Simulation summary

| crystal | symmetry | theory | computed band gap [eV] |
|---|---|---|---|
| PdPbF₆ (palladium lead fluoride) | R3̄m, no. 166 | mBJ | 3.02 |